According to r2SCAN ΔSCF on r2SCAN+rVV10 geometries, a V atom (bonded to O and 3 Cl) of gaseous trichlorooxovanadium (VOCl3) (free molecule) (remark: its lab check passed, but lacked some of these elements; its calibration, in a metal, may not carry over; less sure for a transition metal in a compound) has a V 2p3/2 binding energy (referenced to the vacuum level, calibrated to one measured line) of 524.43 eV.